Computed values

| compound | space group | system | functional | remark | result |
|---|---|---|---|---|---|
| As2Se3 | C2/m | V substituting for As (3-fold site), 1 in 12 | LDA | - | net spin magnetic moment per cell 2 μ_B; largest atomic spin magnetic moment 1.724 μ_B |
| BaPdCl4 | Pbcn | Sb substituting for Pd, 1 in 4 | r2SCAN+D3(BJ)-ATM | - | net spin magnetic moment per cell 1 μ_B; largest atomic spin magnetic moment 0.686 μ_B |
| CdZnSSe | Pmm2 | B substituting for Zn (site 2 of 3), 1 in 6 | RS-DDH | doubtful: a missing or small moment may come from starting with too little spin, or none | net spin magnetic moment per cell 0.000 μ_B; largest atomic spin magnetic moment 0.000 μ_B |
| NpOSe | P4/nmm | neutral Se vacancy, 24-atom cell | PBEsol+SOC | - | net spin magnetic moment per cell 23.22 μ_B; largest atomic spin magnetic moment 3.008 μ_B; max. abs. orbital moment on a single atom 2.798 μ_B |
| rock salt tin(II) telluride | Fm3̄m | Mn_Sn, 1 out of 16 | HSE | - | net spin magnetic moment per cell 5 μ_B; largest atomic spin magnetic moment 4.504 μ_B |
| Fr₂CuF₆ | Fm3̄m | Cl_F, 1 out of 24 | HSE | - | net spin magnetic moment per cell 4 μ_B; largest atomic spin magnetic moment 0.688 μ_B |
| manganese thiochromite | P1̄ | V_S⁰ (4-fold site), supercell size: 28 atoms | r²SCAN | - | net spin magnetic moment per cell 0.000 μ_B; largest atomic spin magnetic moment 4.113 μ_B |
| Cu3Mo2O9 | P-1 | W substituting for Mo (site 2 of 2), 1 in 4 | EV93 | doubtful: the moment doesn't fit the electron count, so bands are partly filled on this k-mesh | net spin magnetic moment per cell 3.636 μ_B; largest atomic spin magnetic moment 0.566 μ_B |